DFT results

At the rev-vdW-DF2 level, ZrSnS3Se in P3m1 ((0001) biaxial strain, ε = +0.75%) shows a calculated direct band gap of 1.195 eV.